reaction CpH* → (Cp)* + H* on Al/Cu-terminated η2-CuAl(001) (axes b < c < a) / RPBE//rev-vdW-DF2 / activation barrier from the adsorbed reactant: 0.81 eV / energy of the transition state relative to the gas-phase reactant: 0.19 eV
scandium diffusion along the (10-12)[1-210] symmetric tilt grain boundary in hexagonal close-packed ruthenium / DFT (PBEsol) (remark: the same calculation in r2SCAN missed its lab check) / migration barrier of the pair of substitutional Sc and a vacancy on Ru sites (along [1-210]): 2.57 eV / migration barrier of the pair of substitutional Sc and a vacancy on Ru sites (along [10-1-1]): 3.40 eV
monoclinic gallia, nitrogen replacing oxygen next to zinc replacing gallium, charge +2, spin 1, on the Ga site with 4 O at a mean 1.84 Å and the O site with 3 Ga at a mean 1.91 Å, about C1 symmetry / r2SCAN on HSE06 geometries (remark: such values missed their lab check; the ground state is unsure; not corrected for spin contamination) / zero-field splitting D (spin-spin part only): 37050 MHz / size of the zero-field splitting E (spin-spin part only): 167 MHz
(La, W)-codoped t-HfO2 (P42/nmc) with dopants on 6.25% and 3.12% of cation sites, respectively, zero pressure, one Hf29La2WO64 SQS / r2SCAN+rVV10 (remark: not checked against measurements; the tetragonal cell is distorted, and is tetragonal only on average) / Hill bulk modulus: 194 GPa / Hill shear modulus: 55 GPa
Al(Me-amd)(CH3) adsorbed on Al/Cu-terminated θ-CuAl2(101), Me-amd: N,N'-dimethylacetamidinate / r2SCAN+rVV10//rev-vdW-DF2 (remark: the same calculation in rev-vdW-DF2 missed its lab check) / formation energy (against Al(s), CH4(g), NH3(g) and H2(g)): 3.12 eV
amorphous SiO2 with a surface F coverage of 4.1 nm⁻², etch step (*O)2SiF2 + CF3(g) → (*O)SiF2(CF3) + *O• (CF3• breaking the Si-O back bond, from the Si side), site with one Si having initial d(Si–F) = 1.56, 1.58 Å and d(Si–O) = 1.60, 1.61 Å, breaking the 1.61 Å bond, cell area 1.45 nm² / RPBE//r2SCAN+rVV10 (remark: not checked against measurements; one patch of a glass that a learned potential made; one site of one small amorphous model; the surface is metastable, as it has a lower form) / adsorption energy before reaction (negative if bound): 0.35 eV
wurtzite aluminium nitride in P6_3mc, gallium replacing aluminum next to hydrogen at an interstitial site, charge 0, spin 1/2, about Cs symmetry, nucleus: N with 4 Al at 1.88 to 1.90 Å, 2.32 Å from the atom with the most spin / hybrid DFT (HSE06) (remark: this charge is never the stable one) / principal ¹⁴N hyperfine value (smallest in size): 5.48 MHz / principal ¹⁴N hyperfine value (middle in size): 5.55 MHz / principal ¹⁴N hyperfine value (largest in size): 14.9 MHz / core-polarization part of the isotropic ¹⁴N hyperfine coupling: -2.80 MHz
transition state of the gas-phase insertion TaH3Cp2 + SiH2 → TaH2(SiH3)Cp2, on the S = 0 spin surface / ωB97X-D3(BJ) / Ta-H distance (breaking bond): 1.88 Å / Ta-H Mayer bond order (breaking bond): 0.46 / Ta-Si distance (forming bond): 2.96 Å / Ta-Si Mayer bond order (forming bond): 0.59 / Si-H distance (forming bond): 1.66 Å / Si-H Mayer bond order (forming bond): 0.48
homogeneous gas reaction in which WH3(O)Cl and SiH4 swap ligands to yield WH4(O) and SiH3Cl / ωB97X-D3(BJ) / W-H distance (new bond in the first product): 1.78 Å / W-H Mayer bond order (new bond in the first product): 0.95 / Hirshfeld charge on the W in the first product: 0.59 e / Si-Cl distance (new bond in the second product): 2.05 Å / Si-Cl Mayer bond order (new bond in the second product): 1.13 / Hirshfeld charge on the Si in the second product: 0.34 e
HfO2 (polar orthorhombic Pca2₁) doped with In on 6.25% of the cation sublattice and charge-balanced by vacancies on 1.56% of O sites, (111) film, -2% biaxial strain, Hf30In2O63 SQS cell, homogeneous polarization switching via Pbcm with O crossing the cation planes / r2SCAN+rVV10 / volume per cation site (at the transition state): 32.25 Å³ / computed band gap (at the transition state): 3.93 eV
interstitial P impurity in the subsurface of Ir(211) (stepped), 1.4 P atoms/nm², lowest-energy site within 2.15 Å below the surface / r2SCAN+rVV10 on rescaled rev-vdW-DF2 geometries (remark: the same calculation in rev-vdW-DF2 missed its lab check on pure metals; a host atom moved far off its site; metastable, as a structure with a displaced host atom lies lower) / absorption energy (P taken from gaseous PH3 minus 3/2 H2, negative if exothermic): -0.22 eV / energy relative to P on the surface: 2.65 eV
amorphous multicomponent oxide with In, Ga and Zn cations in a mole ratio of 1:4:1, O atom (bonded to 1 In and 2 Ga at 1.81 to 2.10 Å), sample 3, generated by quenching, no defect introduced / r2SCAN with semicore states (remark: such values missed their lab check; a learned potential made the glass; the sign means little, as η is near 1) / quadrupole coupling C_Q of ¹⁷O: 3.43 MHz
bromine-passivated Ge(100)-2×1 surface with one bromine atom on each dimer atom, etch step (*Ge)2(*GeBr)GeBr + F2(g) → (*Ge)2GeBrF + *GeBrF (F2 breaking the Ge-Ge dimer bond), supercell cross-section 1.28 nm² / r2SCAN+rVV10 (remark: not checked against measurements) / adsorption energy before reaction (negative if bound): -0.19 eV / reaction energy (from the separated reactants to the product): -5.60 eV / reaction energy (from the separated reactants to the product, at the best site found): -6.35 eV
amorphous multicomponent oxide with In, Ga and Zn cations in a mole ratio of 2:1:3, In atom (neighbours O at 2.09, 2.13, 2.22, 2.26 and 2.33 Å; H at 1.92 Å; nearest metal Zn at 2.92 Å; 1.92 Å from the defect) at interstitial H (charge -1; as H on metal; nearest metals In at 1.9 Å, In at 2.0 Å, In at 3.0 Å, Zn at 3.5 Å and Zn at 3.6 Å) / DFT (r2SCAN) (remark: such values missed their lab check, which had only other elements; a learned potential made the glass; usually not the lowest form at this charge; includes a lasting rearrangement of the glass) / quadrupole coupling C_Q of ¹¹⁵In: 121 MHz / field-gradient asymmetry η: 0.82
wurtzite GaN in P63mc, Ag on Ga's site, charge -2, atom: Ga with 4 N at 1.86 to 1.97 Å, 3.2 Å from the defect / r2SCAN ΔSCF (remark: such values missed their lab check, which had only other elements) / core-level Ga 2p binding-energy shift (relative to the perfect crystal): -0.97 eV / initial-state part of the Ga 2p shift (relative to the perfect crystal): -0.95 eV / final-state (screening) part of the Ga 2p shift (relative to the perfect crystal): -0.02 eV
moly disilicide (MoSi2) in I4/mmm, V_Mo–F complex, F coordinated by 1 Si, vacancy formation energy included, F referenced to F2 gas and removed Mo to elemental Mo / r2SCAN+rVV10 on rescaled r2SCAN geometries (remark: not checked against measurements; vacancy energies converge slowly with the cell's size in this crystal) / solution energy (without zero-point energy): 2.04 eV / solution energy (with zero-point energy from r2SCAN): 2.07 eV
bare Al(111), ordered monolayer of the phosphonic acid C6H2F5O3P (R-PO(OH)2 → RPO3H* + ½ H2, R = pentafluorophenyl), 4.15 molecules per nm², 2 per cell / rev-vdW-DF2 (remark: this kind of calculation missed its lab check; such tilts were far too large) / mean tilt of the tails from the surface normal: 19 degrees
Si on Hf's site near the interface of monoclinic HfO2(001) on amorphous SiO2, 1.3 Å into the monoclinic HfO2 from interface 1, at a site bonded to 7 O, Fermi level at the VBM of monoclinic HfO2, against Si and hcp Hf / hybrid DFT (HSE06) (remark: one site in one model; a hybrid's energy for a metal is a doubtful reference; not checked against measurements) / formation energy (charge +2): 0.61 eV / formation energy (charge +1): 2.06 eV / formation energy (charge 0): 3.04 eV / formation energy (charge -1): 8.50 eV / formation energy (charge -2): 13.25 eV
amorphous Ga-Zn oxide (Ga:Zn = 2:1), Ga atom (with a share of the trapped electrons; neighbours O at 1.83, 1.86 and 1.91 Å; nearest metal Zn at 2.49 Å; 1.57 Å from the defect) at an O vacancy (charge 0; the missing O was bonded to 2 Ga and 1 Zn; nearest metals Ga at 1.5 Å, Ga at 1.6 Å, Zn at 1.6 Å, Zn at 3.7 Å and Ga at 3.8 Å) / DFT (r2SCAN) (remark: not checked against measurements; a learned potential made the glass; with the core hole its sign may differ) / initial-state Ga 1s binding-energy shift (relative to its element's mean in the defect-free film): 0.27 eV / initial-state Ga 1s binding-energy shift (relative to the same atom without the defect): 0.56 eV
Sc/Sb co-substituted rutile TiO2 (1 Sc and 1 Sb per 16 f.u., each replacing one Ti), energetically lowest arrangement found, zero-stress geometry, Fmm2, a_rutile ≤ b_rutile (ideal rutile cell) / DFT (PBEsol) (remark: the same calculation in PBEsol on the r2SCAN+rVV10 structure missed its lab check) / optical permittivity along a: 6.77 / optical permittivity along b: 6.77 / optical permittivity along c: 7.91
interstitial O near the interface of amorphous HfO2 on amorphous In2O3, 5.0 Å into the amorphous In2O3 from interface 2, bonded to 2 In + 1 O at charge +2, bonded to 3 In at charge -2 / hybrid DFT (HSE06) (remark: one site in one model) / net spin moment (charge state -1): 1 μB / length of the O atom's shortest bond, to In (charge state -1): 2.120 Å / intrinsic atomic orbital (IAO) charge of the O atom (charge state -1): -0.83 e / largest Hirshfeld spin of one atom, on O (charge state -1): 0.69 μB
zinc-blende GaP in F-43m, N on P's site next to O on P's site, charge 0, Cs symmetry, local vibrational mode: the 5th highest of 5 / DFT (r2SCAN) / isotope shift of the harmonic wavenumber (¹⁸O in place of ¹⁶O at the defect's O): -19.0 cm-1
N at the O site in amorphous HfO2 and amorphous SiO2 between TiN(001) electrodes with 1.7 additional O per nm², 9.2 Å from the electrode's outer plane at interface 2 (with the amorphous SiO2) and 1.6 Å from the boundary between the oxides, in the amorphous SiO2, at a site bonded to 2 Si, 8.6×10¹³ per cm² / LAK (remark: one site in one model) / charge state at the electrode's Fermi level: -1 e / number of Bader electrons that the electrode gains from the defect: -0.45 / Bader charge of the N atom: -2.30 e
amorphous indium-gallium oxide (3:1 In:Ga), O atom (bonded to 3 In and 1 Ga; 2.73 Å from the defect) at an O vacancy (charge +2; the missing O was bonded to 3 In and 1 Ga; nearest metals In at 2.2 Å, Ga at 2.2 Å, In at 2.3 Å, In at 2.5 Å and In at 3.3 Å) / DFT (r2SCAN) (remark: not checked against measurements; a learned potential made the glass; the structure isn't a minimum in HSE06; without the cell's charged background, about 0.2 eV higher per unit of positive charge; with the core hole its sign may differ) / initial-state O 1s binding-energy shift (relative to its element's mean in the defect-free film): 0.44 eV / initial-state O 1s binding-energy shift (relative to the same atom without the defect): 0.65 eV